Computed values

crystal; method; remark; result
non-crystalline Se40Si36S14Sb10; r2SCAN with HSE06's shift; "a learned potential made the glass; this method failed a lab check: Tauc gap, between like materials"; calculated Tauc gap 1.88 eV
non-crystalline Te50Ge41Se9; r2SCAN with HSE06's shift; "a learned potential made the glass; this method failed a lab check: Tauc gap, between like materials"; calculated Tauc gap 0.411 eV
non-crystalline Te40Ge39Se21; r2SCAN with HSE06's shift; "a learned potential made the glass; this method failed a lab check: Tauc gap, between like materials"; calculated Tauc gap 0.482 eV
non-crystalline ZrO2-Ta2O5-Al2O3 (molar ratio 74.2:21.4:4.4); r2SCAN with HSE06's shift; a learned potential made the glass; "calculated Tauc gap 4.92 eV; refractive index at 633 nm 2.114"
non-crystalline Nb2O5-doped TeO2 (11.7 mol% Nb2O5); r2SCAN with HSE06's shift; a learned potential made the glass; "calculated Tauc gap 3.54 eV; refractive index at 633 nm 2.214"
non-crystalline Nb2O5-Ta2O5-TiO2-SiO2 (molar ratio 30.8:23.1:35.4:10.8); r2SCAN with HSE06's shift; a learned potential made the glass; "calculated Tauc gap 4.23 eV; refractive index at 633 nm 2.138"
non-crystalline Nb2O5-doped La2O3 (12 mol% Nb2O5); r2SCAN with HSE06's shift; a learned potential made the glass; "calculated Tauc gap 4.64 eV; refractive index at 633 nm 2.101"
amorphous Ga20Ge14Si12Se54; r2SCAN with HSE06's shift; "a learned potential made the glass; this method failed a lab check: Tauc gap, between like materials"; calculated Tauc gap 1.45 eV
non-crystalline Ta2O5-SiO2-HfO2 (molar ratio 34.2:47:18.8); r2SCAN with HSE06's shift; a learned potential made the glass; "calculated Tauc gap 4.98 eV; refractive index at 633 nm 1.865"
non-crystalline S48Ge47Te5; r2SCAN with HSE06's shift; "a learned potential made the glass; this method failed a lab check: Tauc gap, between like materials"; calculated Tauc gap 0.978 eV
non-crystalline Ge40Te37S23; r2SCAN with HSE06's shift; "a learned potential made the glass; this method failed a lab check: Tauc gap, between like materials"; calculated Tauc gap 0.606 eV
non-crystalline GeO2-BaO-Nb2O5 (molar ratio 75.5:18.1:6.4); r2SCAN with HSE06's shift; a learned potential made the glass; "calculated Tauc gap 4.76 eV; refractive index at 633 nm 1.780"
non-crystalline Si0.88Al0.12O0.5N0.96; r2SCAN with HSE06's shift; a learned potential made the glass; "calculated Tauc gap 4.97 eV; refractive index at 633 nm 1.891"
non-crystalline S39As37Se24; r2SCAN with HSE06's shift; "a learned potential made the glass; this method failed a lab check: Tauc gap, between like materials"; calculated Tauc gap 1.86 eV
non-crystalline TiO2-ZrO2 (45 mol% ZrO2, balance TiO2); r2SCAN with HSE06's shift; a learned potential made the glass; "calculated Tauc gap 4.24 eV; refractive index at 633 nm 2.309"
non-crystalline Se72Ge17Sb11; r2SCAN with HSE06's shift; "a learned potential made the glass; this method failed a lab check: Tauc gap, between like materials"; calculated Tauc gap 1.60 eV
non-crystalline Se75Ge17As8; r2SCAN with HSE06's shift; "a learned potential made the glass; this method failed a lab check: Tauc gap, between like materials"; calculated Tauc gap 1.71 eV
non-crystalline Si0.57Ca0.22Al0.21O1.2N0.32; r2SCAN with HSE06's shift; a learned potential made the glass; "calculated Tauc gap 5.73 eV; refractive index at 633 nm 1.684"
non-crystalline GeO2-HfO2 (47 mol% HfO2, balance GeO2); r2SCAN with HSE06's shift; a learned potential made the glass; "calculated Tauc gap 5.00 eV; refractive index at 633 nm 1.889"
non-crystalline SiO2-Al2O3 (molar ratio 70.1:29.9); r2SCAN with HSE06's shift; a learned potential made the glass; "calculated Tauc gap 6.32 eV; refractive index at 633 nm 1.548"
non-crystalline As43S40Se17; r2SCAN with HSE06's shift; "a learned potential made the glass; this method failed a lab check: Tauc gap, between like materials"; calculated Tauc gap 1.69 eV
amorphous Ge89Ti11 oxide; r2SCAN with HSE06's shift; a learned potential made the glass; "calculated Tauc gap 5.14 eV; refractive index at 633 nm 1.680"
amorphous Sn56In20Si15Ga9 oxide; r2SCAN with HSE06's shift; a learned potential made the glass; "calculated Tauc gap 2.61 eV; refractive index at 633 nm 1.982"
non-crystalline La2O3-Sc2O3-TiO2-ZrO2 (molar ratio 25.2:18.7:33.1:23); r2SCAN with HSE06's shift; a learned potential made the glass; "calculated Tauc gap 4.64 eV; refractive index at 633 nm 2.116"
amorphous As35Se41Te24; r2SCAN with HSE06's shift; "a learned potential made the glass; this method failed a lab check: Tauc gap, between like materials"; calculated Tauc gap 1.05 eV
amorphous Hf33Al30Y24Ta13 oxide; r2SCAN with HSE06's shift; a learned potential made the glass; "calculated Tauc gap 5.14 eV; refractive index at 633 nm 1.963"
non-crystalline GeO2-SiO2-B2O3-P2O5 (molar ratio 39.2:34.2:14.6:12); r2SCAN with HSE06's shift; a learned potential made the glass; "calculated Tauc gap 5.87 eV; refractive index at 633 nm 1.546"
amorphous La82Hf18 oxide; r2SCAN with HSE06's shift; a learned potential made the glass; "calculated Tauc gap 5.04 eV; refractive index at 633 nm 2.077"
non-crystalline Hf0.55Zr0.45O2; r2SCAN with HSE06's shift; a learned potential made the glass; "calculated Tauc gap 5.24 eV; refractive index at 633 nm 2.126"
non-crystalline Te69As13Ga13Ge5; r2SCAN with HSE06's shift; "a learned potential made the glass; this method failed a lab check: Tauc gap, between like materials"; calculated Tauc gap 0.747 eV
amorphous Ge38As7Se55; r2SCAN with HSE06's shift; "a learned potential made the glass; this method failed a lab check: Tauc gap, between like materials"; calculated Tauc gap 1.17 eV
non-crystalline PbO-doped TiO2 (17 mol% PbO); r2SCAN with HSE06's shift; a learned potential made the glass; "calculated Tauc gap 3.82 eV; refractive index at 633 nm 2.410"